Calculated properties

Compound	Space group	Case	Theory	Remark	Result
gas-phase formation of Ti(OH)3Cl and HCl from Ti(OH)2Cl2 and H2O by protonolysis	-	-	ωB97X-D3(BJ)	-	Ti–Cl interatomic distance for the bond that reacts in the first reactant 2.20 Å; Mayer bond order of the reacting Ti-Cl bond in the first reactant 1.07; Hirshfeld charge of Ti in the first reactant 0.57 e; length of the reacting H–O bond in the second reactant 0.96 Å; Mayer bond order of the second reactant's reacting hydrogen–oxygen bond 1.00
bixbyite In2O3	-	Os_In, In site type: 6 × O at mean 2.18 Å, spin polarization 2 μB at q = +3 and 3 μB at q = +2, metastable minimum used for q = +3	HISS + one-dimensional multiphonon theory with HSE06 coupling	the carrier changes its orbital on the way; other routes probably dominate; such values missed their lab check badly, and real capture can be far faster	direct multiphonon-emission cross section for conduction-band electron capture at 300 K, q = +3 1e-23 cm²
the gas-phase protolysis NiCl2 + PH3 → Ni(PH2)Cl + HCl	-	-	transition-state theory with Eckart tunneling on r²SCAN-D4//ωB97X-D3(BJ)	the same calculation in ωB97M-V missed its lab check on rates	log10 of the high-pressure-limit rate constant (cm³ molecule⁻¹ s⁻¹) at 100 °C -21.5; log10 of the high-pressure-limit rate constant (cm³ molecule⁻¹ s⁻¹) at 200 °C -19.5; log10 of the high-pressure-limit rate constant (cm³ molecule⁻¹ s⁻¹) at 300 °C -18.1; log10 of the high-pressure-limit rate constant (cm³ molecule⁻¹ s⁻¹) at 400 °C -17.1
amorphous InGaZnO4 (cooled at 270 K/ps)	-	H atom (neighbours Zn at 1.75 Å (which has 3 O), In at 1.88 Å (4 O); nearest O at 2.65 and 2.68 Å) at an O vacancy holding one H (charge 0; as H on metal; the missing O was bonded to 2 In and 1 Zn; nearest metals In at 2.0 Å, Zn at 2.1 Å, In at 2.6 Å, Ga at 3.2 Å and Ga at 3.3 Å)	r²SCAN	not checked against measurements; a learned potential made the glass; it may ionize in a larger cell; this form is never the stable one in HSE06	Fermi contact term of the ¹H hyperfine interaction 13.7 MHz; ¹H hyperfine interaction along the principal axis of weakest coupling 12.4 MHz; ¹H HFCC (intermediate-magnitude principal component) 12.6 MHz; ¹H hyperfine interaction along the principal axis of strongest coupling 16.2 MHz
SiF3/Pt(111)	-	-	rev-vdW-DF2	-	minimum bond length from adsorbed-species silicon to surface platinum 2.28 Å; fluorine–silicon bond length in the adsorbate 1.60 Å
amorphous In-Ga-Zn oxide (In:Ga:Zn = 2:1:1)	-	Ga atom (bonded to 4 O; 2.87 Å from the defect) at an O vacancy with one H 2.9 Å away (charge -1; as H on metal; the missing O was bonded to 2 In, 1 Ga and 1 Zn; the metals nearest to the vacant site are Ga at 1.6 Å, In at 1.9 Å, Zn at 2.3 Å, In at 2.3 Å and Zn at 3.0 Å)	LAK on r²SCAN geometries	such values missed their lab check; a learned potential made the glass; it may ionize in a larger cell; metals trap two of the electrons, and in HSE06 such forms are almost never as stable as charge +1; the sign means little, as η is near 1	⁷¹Ga quadrupolar coupling constant C_Q -15.6 MHz
gaseous CuCp(py)	-	name: (cyclopentadienyl)(pyridine)copper	binary-encounter-Bethe (BEB) theory on G0W0 levels//ωB97X-D3(BJ)	not checked against measurements	peak electron-impact total ionization cross section (TICS) 30.1 Å²; electron energy at the ionization cross section maximum 80 eV
Ga on Si's site near the interface of amorphous SiO2 on amorphous InGaZnO4 (model 2)	-	1.6 Å into the amorphous SiO2 from interface 1, at a site bonded to 4 O, Fermi level at the VBM of amorphous InGaZnO4, against α-Ga and Si	HSE	one site in one model; a hybrid's energy for a metal is a doubtful reference; not checked against measurements	formation energy of the -1 charge state 6.14 eV
the aqueous cleavage of the Mo-O bond of MoO2(OH)-OMoO2OH (a cluster model of MoO3) by oxalic acid	-	3 further explicit waters, etchant at 1 mol/L, a path on which the metal first binds the new group	PBE0-D3(BJ)/SMD//B3LYP-D4	this method missed its lab check; no saddle was found, so a constrained structure stands in for it; includes the metal's uptake of water; the metal may hold too few waters; forms with a further bridge, which can be much lower, were left out	Gibbs energy at 25 °C of the second transition state, where the molybdenum–oxygen bond forms, referenced to infinitely separated reactants 33.7 kJ/mol
HBr on OH/H-terminated AlN(10-10), one OH per top Al and one H per top N	-	adsorbed without dissociation, 1.08/nm²	r²SCAN+rVV10	the surface is metastable, as it has a lower form; at best metastable, as a reacted form is lower in r2SCAN+rVV10	length of the shortest O-H···Br H-bond, measured from the surface H atom to the acceptor 2.74 Å; largest Br-H bond length change upon adsorption 0.007 Å
polar orthorhombic (Pca21) Hf0.5Zr0.5O2 with Sr on 3.12% of the cation sites and compensating vacancies on 1.56% of the O sites	-	lattice-matched to the polar phase's (001) plane under -3% biaxial strain, own minimum-energy orientation, cation disorder from a single Zr16Hf15SrO63 SQS	DFT-LDA	not checked against measurements	film energy relative to the polar orthorhombic phase (Pca2_1) film -61.8 meV per formula unit
reaction HfI4* + Si* → HfI3* + SiI* on Si-terminated HfSi(210) (axes b < c < a)	-	-	rev-vdW-DF2	-	r(Hf···I) of the scissile bond in the transition structure 3.62 Å; length of the forming I-Si bond in the transition state 3.22 Å; imaginary frequency of the transition state (magnitude, rigid slab) 51 cm-1; Bader charge on the adsorbate in the transition state (net) -0.96 e; zero-point vibrational energy correction to the forward reaction barrier 0.00 eV
amorphous gallium-zinc oxide (2:1 Ga:Zn)	-	O atom (bonded to 3 Ga and 1 Zn; to 2 Ga and 1 Zn without the defect; 2.86 Å from the defect) at interstitial H (charge -1; as a hydroxyl; nearest metals Ga at 2.4 Å, Zn at 2.5 Å, Ga at 2.7 Å, Zn at 2.8 Å and Ga at 2.9 Å)	r²SCAN	not checked against measurements; a learned potential made the glass; metals trap two of the electrons; includes a lasting rearrangement of the glass; without the cell's charged background, about 0.2 eV higher per unit of positive charge; with the core hole its sign may differ	O 1s BE shift (initial state only) vs. mean O BE of the defect-free film -0.12 eV; initial-state oxygen 1s core-electron binding energy minus that of the same atom without the defect 0.17 eV
the gas-phase protolysis W(CH3O)Br4 + CH3OH → W(CH3O)2Br3 + HBr	-	-	transition-state theory with Eckart tunneling on ωB97M-V//ωB97X-D3(BJ)	this method missed its lab check on rates; overstated, as the saddle lies below the reactants; strong spin-orbit coupling is left out	log10 of the high-pressure-limit rate constant (cm³ molecule⁻¹ s⁻¹) at 100 °C -12.8; log10 of the high-pressure-limit rate constant (cm³ molecule⁻¹ s⁻¹) at 200 °C -13.3; log10 of the high-pressure-limit rate constant (cm³ molecule⁻¹ s⁻¹) at 300 °C -13.6; log10 of the high-pressure-limit rate constant (cm³ molecule⁻¹ s⁻¹) at 400 °C -13.7
the reaction Ir(EtCp)(cod)* → Ir(cyclo[C(CHCH3)CHCHCHCH])(cod)* + H* on Ir(211) precovered with 1.1 (EtCp) per nm²	-	1.82 nm² cell, cod: 1,5-cyclooctadiene	harmonic transition-state theory on rev-vdW-DF2	this method missed its lab check on clean surfaces' barriers; the layer rearranges into a higher form than its reference, and a lower one may exist; the search may have missed a lower arrangement of the layer; any barrier to entering the layer is left out; may be too fast, as any rise to the separated fragments isn't counted	log10 γ (reaction probability per gas-phase collision with the surface, no blocking by the layer, 300 °C) 0.0
clean (0001) surface of ruthenium	-	band of the rock of CH3 bonded to C (mixed with the O-C stretch of CH bonded to two C and O; the 2nd highest in wavenumber of 4 such; one mode per cell) at the reacting site after the step AlMe2(OiPr) → AlMe(OiPr)* + Me*, 1.0 nm² surface cell	r²SCAN+rVV10	the product may have lower forms	participation of the named motion in the band 65 %
beta-Si3N4	-	Tc_Si, N↑ − N↓ equivalent to 2 μB at q = -5 and 1 μB at q = -6	DD-r²SCAN	an unsure charge correction; such barriers missed their lab check, and real ones can be far lower	classical activation energy for electron capture at charge -5, from the CC diagram 0.01 eV; Marcus barrier height for electron trapping at the defect with charge -5 0.00 eV
orthorhombic ZrSi2	Cmcm	Ge_Zr, chemical potentials bounded by the elemental phases or spontaneous vacancy formation, competing compounds not considered	optB86b-vdW on r²SCAN geometries	not checked against measurements	solution energy of Ge under Zr-rich conditions, relative to bulk Ge 4.23 eV; solution energy of Ge under Si-rich conditions, relative to bulk Ge 2.22 eV
hexagonal HfB2	P6/mmm	O diffusing interstitially	PBEsol on rescaled r²SCAN geometries	not checked against measurements	migration energy for three-dimensional diffusion excluding zero-point energy 0.99 eV; activation energy for three-dimensional migration including r2SCAN zero-point energy 0.95 eV
the reaction SiH2CH3* → CH3* + SiH2* on Si/Ti-terminated C54-TiSi2(131) (axes a < b < c)	-	-	r²SCAN+rVV10//rev-vdW-DF2	the same calculation in rev-vdW-DF2 missed its lab check; the saddle has no imaginary mode on a rigid slab	transition-state energy relative to the adsorbed reactant 0.53 eV
cubic Y2O3	Ia-3	Zr on Y's site next to interstitial H, charge -1, spin 1/2, on the Y site with 6 O at a mean 2.28 Å, about C1 symmetry, nucleus: Zr with 6 O at 2.15 to 2.26 Å, part of the defect and with the most spin	HSE	-	Voronoi atomic spin population ρ 0.429 electrons; atomic s spin population ρ_s (PAW sphere) 0.041 electrons; PAW-sphere p spin population of the atom 0.001 electrons; d-orbital spin population in the atom's PAW sphere 0.252 electrons; f-orbital spin population in the atom's PAW sphere 0.001 electrons
Si(110) with a full monolayer of H in on-top sites	-	band of the antisymmetric Si-C stretch of CH3 bonded to Si (mixed with the rock of CH3 bonded to Si; 2 modes per cell) at the reacting site after the step Si-H* + SiMe3(NMe2) → Si-SiMe3* + HNMe2, 1.3 nm² surface cell	rev-vdW-DF2	not checked against measurements; the product may have lower forms	out-of-plane IR intensity per cell 0.0 km/mol
a-InGaZnO (In:Ga:Zn = 5:1:6)	-	O vacancy (charge 0)	r²SCAN	not checked against measurements; a learned potential made the glass; with the core hole its sign may differ; some sites may ionize in a larger cell; some sites include a lasting rearrangement of the glass	site-averaged initial-state chemical shift of the O 1s binding energy (mean for neighbouring O atoms up to 4 Å from the defect, relative to their own defect-free values, 26 defect sites) 0.01 eV; initial-state O 1s ⟨E_B(with defect) − E_B(without defect)⟩ over the same O atoms within 4 Å of the defect (minimum of 26 sites) -0.35 eV; initial-state O 1s binding energy shift (averaged over O atoms within 4 Å of the defect, relative to the same atoms in the defect-free structure, maximum of 26 sites) 0.30 eV; 1σ spread over 26 sites of the initial-state O 1s core-level shift, site-averaged over O atoms within 4 Å of the defect, relative to those atoms without the defect 0.12 eV
amorphous indium-zinc oxide (1:5 In:Zn)	-	O atom (bonded to 4 Zn; 2.50 Å from the defect) at an O vacancy with one H 4.0 Å away (charge -1; as H on metal; the missing O was bonded to 4 Zn; the metals nearest to the vacant site are In at 1.9 Å, Zn at 2.0 Å, Zn at 2.0 Å, Zn at 2.0 Å and In at 3.2 Å)	LAK on r²SCAN geometries	such values missed their lab check; a learned potential made the glass; it may ionize in a larger cell; metals trap two of the electrons, and in HSE06 such forms are almost never as stable as charge +1; the sign means little, as η is near 1	electric quadrupole coupling constant C_Q of the O-17 nucleus 2.72 MHz